Ir3Zn4 in #166
functional: PBEsol
remark: without LO-TO splitting
highest Γ-point phonon frequency: 250 1/cm

MoCo4Al5 in #123
functional: PBEsol
remark: without LO-TO splitting
highest Γ-point phonon frequency: 416 1/cm

Sr2Pt6Si in C2/m
functional: PET-OMat-S (machine-learned potential)
remark: without LO-TO splitting
highest Γ-point phonon frequency: 354 1/cm

CoPt3 in #139
functional: r²SCAN
remark: without LO-TO splitting
highest Γ-point phonon frequency: 195 1/cm